{"formula": "Cmcm YGe(001) on R3m MoS2(0001)", "xc": "r2SCAN+rVV10 with HSE06 band edges", "remark": "this method failed a lab check: a barrier's change between two metals on one substrate", "electron Schottky barrier [eV]": 0.36, "hole Schottky barrier [eV]": 1.05}
{"formula": "Pm-3m NbIr3(111) on P42/mnm MgF2(101)", "xc": "r2SCAN+rVV10", "minimum atom–atom distance between film and substrate [Å]": 2.15, "interface dipole (ID) [eV]": 0.63}
{"formula": "Y(0001)–monolayer MoS2 interface", "xc": "r2SCAN+rVV10", "work of adhesion W_adh for rigid separation [J/m^2]": 1.954, "interfacial spacing [Å]": 2.296, "WF of the contact [eV]": 3.345, "change in vacuum level upon adsorption of the 2D material [eV]": 1.383}
{"formula": "interface between crystalline Rh and a-Al2O3, interfacial oxygen 2 nm⁻²", "xc": "DFT-r2SCAN", "remark": "a learned potential made the glass", "separated-electrode WF [eV]": 5.557, "work of adhesion Wad for rigid separation [J/m^2]": 1.414}
{"formula": "MnPS3(001) on a ZnTe(110) substrate", "xc": "r2SCAN+rVV10 with HSE06 band edges", "barrier height for holes going from MnPS3 to ZnTe [eV]": -1.44, "barrier height for electrons going from ZnTe to MnPS3 [eV]": -0.49}
{"formula": "Er3Si5(0001)/Si(111) interface with interstitial O", "case": "0.65×10¹⁴ per cm²", "xc": "DFT-r2SCAN", "remark": "another sort of site lies lower; an idealized interface; this method failed its lab check", "segregation energy relative to bulk silicon [eV]": -1.85, "interfacial segregation energy relative to bulk Er3Si5 [eV]": -1.18, "ΔSBH for electrons (doped − undoped) [eV]": 0.03}
{"formula": "Si(110)–VSi2 interface, with In segregated at the interface", "xc": "DFT-r2SCAN", "areal energy density of the interface [J/m^2]": 1.68}
{"formula": "Zr2Ni on GaAs(001)", "xc": "DFT-r2SCAN", "areal energy density of the interface [J/m^2]": -0.06}
{"formula": "Al0.625Ga0.375As0.8125P0.1875–AlxGa1−xAs (x = 0.0625) heterointerface, coherently strained to (110)-oriented GaAs", "xc": "HSE06 + SOC", "barrier height for electrons going from Al0.625Ga0.375As0.8125P0.1875 to Al0.0625Ga0.9375As [eV]": -0.189, "barrier height for holes going from Al0.625Ga0.375As0.8125P0.1875 to Al0.0625Ga0.9375As [eV]": -0.389, "calculated Eg(Al0.625Ga0.375As0.8125P0.1875) [eV]": 1.955, "calculated Eg(Al0.0625Ga0.9375As) [eV]": 1.377}
{"formula": "4H-SiC(0001)–AuCu interface", "xc": "r2SCAN with HSE06 band edges", "remark": "this method failed its lab check", "electron Schottky barrier [eV]": 1.67, "hole Schottky barrier [eV]": 1.46}
{"formula": "ZnO(000-1)–Ca5Au2 interface", "xc": "DFT-r2SCAN", "areal energy density of the interface [J/m^2]": -2.94}
{"formula": "film of Mo3Te4(10-11) on Mo2C(010)", "xc": "r2SCAN+rVV10", "separation work [J/m^2]": 2.20, "minimum atom–atom distance between film and substrate [Å]": 2.73, "ΔΦ (Mo3Te4 relative to Mo2C) [eV]": 0.61}